DFT-r2SCAN gives BN (space group P6_3mc) (wurtzite phase, under uniaxial tensile stress in the [0001] direction) a shortest B-N distance (among the unstrained crystal's neighbours, at the highest stress) of 1.55 Å and a longest B-N distance (among the unstrained crystal's neighbours, at the highest stress) of 1.78 Å. DFT-r2SCAN predicts that Cr replacing Al (CrAl) in ScAl (space group Pm-3m) has a Bader charge of Cr of -0.89 e, a magnetic moment of Cr of 3.41 μB, a relaxation volume of 0.9 Å³, a shortest Cr-Sc distance of 2.93 Å and a shortest Cr-Al distance of 3.32 Å. CCSD(T)//ωB97X-D3(BJ) predicts that the gas-phase dissociative ionization e⁻ + Sn(nBu)Cl2 → SnCl2 + nBu⁺ (rearranged) + 2 e⁻ (remark: not checked against measurements) has a thermochemical threshold energy at 0 K of 8.03 eV. binary-encounter-Bethe (BEB) theory on G0W0 levels//ωB97X-D3(BJ) gives gaseous SO2Cl2 (name: sulfuryl chloride) (remark: this method missed its lab check) a peak total electron-impact ionization cross section of 11.5 Å². RPBE//r2SCAN+rVV10 predicts that the GaN(10-10) surface carrying 12.2 adsorbed hydrogen atoms per nm², with no adsorbates beforehand (in-plane supercell area: 0.99 nm2) has a shift of the vacuum level from the unmodified surface (against the potential deep in the slab) of 0.00 eV. DFT-HSE06 predicts that an adatom of Ni on the S face of free-standing Janus 2H-WSSe monolayer (remark: a hybrid suits the metal reservoir poorly; not checked against measurements) has a formation energy when neutral (from fcc Ni) of 1.64 eV. rev-vdW-DF2 gives the elementary step CH3OH* → CH3* + OH* on Mo(110) at an I precoverage of 6.2 nm⁻² (periodic surface cell of 1.12 square nanometres) (remark: not checked against measurements) a reaction energy (each species adsorbed separately) of -1.21 eV. LAK with a full core hole on r2SCAN geometries predicts that an O atom (neighbours Ga at 1.86 Å (which has 4 O), Zn at 1.89 Å (4 O), In at 2.15 Å (6 O)) in amorphous indium gallium zinc oxide with an atomic ratio of In:Ga:Zn = 2:1:3 (quenched sample no. 6, free of defects, convolved with a 1 eV broadening function, energies calibrated on the observed peak of ZnO) (remark: such values missed their lab check; a learned potential made the glass) has an onset of the O K-edge absorption (where the cross-section reaches 0.25 Mb) of 532.32 eV, a centroid of the O K-edge absorption (over 528 to 548 eV) of 538.10 eV and a peak energy of the O K-edge absorption (the only peak) of 534.7 eV.